Simulation summary

At the LAK level, YPtSb (F-43m) shows an energy of formation of -1.30 eV per atom.